First-principles data

According to PBE0, KGaGe2O6 (C222_1) has a bandgap calculated with the PBE0 hybrid functional of 5.89 eV. According to PBE0, strontium orthogermanate (Sr2GeO4) (P2_1/c) has a bandgap calculated with the PBE0 hybrid functional of 6.25 eV. At the PBE0 level, LaB3N4 (P-62c) shows a bandgap calculated with the PBE0 hybrid functional of 3.39 eV. According to PBE0, Li2CuCoO4 (R-3m) has a bandgap calculated with the PBE0 hybrid functional of 3.05 eV. According to PBE0, CsLi2(OH)3 (P2_1/m) has a bandgap calculated with the PBE0 hybrid functional of 6.89 eV. At the PBE0 level, Ba2SrCl6 (I4/mmm) shows a bandgap calculated with the PBE0 hybrid functional of 7.39 eV. According to PBE0, silver iodate (AgIO3) (Pnma) has a bandgap calculated with the PBE0 hybrid functional of 4.25 eV. Experimentally, AgIO3 (Pca21) has a band gap of 3.4 eV (approximate value). According to PBE0, PON (I212121) has a bandgap calculated with the PBE0 hybrid functional of 7.51 eV.